First-principles data

r2SCAN+rVV10 predicts that O2 on fluorinated cubic bixbyite Y2O3(111) with F_br at 3.1 nm⁻² (adsorbed without dissociation, 0.52/nm²) has a shortest O_ads–Y_surf bond distance of 2.88 Å and a largest change in d(O–O) from the free to the adsorbed molecule of 0.004 Å.